DFT results

According to r2SCAN+rVV10 with HSE06 band edges, In on the Ge site (In<sub>Ge</sub>) in InAgGeTe<sub>4</sub> [I-4] (growth conditions giving the lowest defect formation energy) has a formation energy (E<sub>F</sub> = E<sub>g</sub>/2) of 0.22 eV.

According to r2SCAN with HSE06 band edges, Cr on Ga's site in SrGa2Si2O8 [C2/c] (site 8f at 0.13 0.07 0.88, in the growth that favours it most) has a formation energy (E<sub>F</sub> = E<sub>g</sub>/2) of 1.21 eV.

According to r2SCAN with HSE06 band edges, Pr on the Bi site (Pr<sub>Bi</sub>) in In<sub>5</sub>Bi<sub>3</sub>S<sub>12</sub> [C2/m] (4i site at (0.32, 0, 0.77), under the growth conditions most favorable for the defect) has a formation energy (E<sub>F</sub> = E<sub>g</sub>/2) of 0.01 eV.

According to r2SCAN with HSE06 band edges, S vacancy in Ag2ZnIn2S5 [Cm] (site 2a at 0.71 0 0.47, in the growth that favours it most) has a formation energy (E<sub>F</sub> = E<sub>g</sub>/2) of 1.10 eV.

At the r2SCAN with HSE06 band edges level, O on the Te site (O<sub>Te</sub>) in Pr<sub>2</sub>O<sub>2</sub>Te [I4/mmm] (growth conditions giving the lowest defect formation energy) shows a formation energy (E<sub>F</sub> = E<sub>g</sub>/2) of 1.97 eV.

At the r2SCAN+rVV10 with HSE06 band edges level, F on Te's site in zinc-blende CdTe [F-43m] (in the growth that favours it most) shows a formation energy (E<sub>F</sub> = E<sub>g</sub>/2) of 1.34 eV.

According to r2SCAN+rVV10 with HSE06 band edges, interstitial Sr (Sr<sub>i</sub>) in ScSr<sub>3</sub>P<sub>3</sub> [P2<sub>1</sub>/c] (growth conditions giving the lowest defect formation energy) (remark: further charges may be stable) has a formation energy (E<sub>F</sub> = E<sub>g</sub>/2) of 0.00 eV.

At the r2SCAN with HSE06 band edges level, C on the As site (C<sub>As</sub>) in Hg<sub>2</sub>Ge<sub>2</sub>AsP<sub>3</sub> [C2] (growth conditions giving the lowest defect formation energy) shows a formation energy (E<sub>F</sub> = E<sub>g</sub>/2) of 2.73 eV.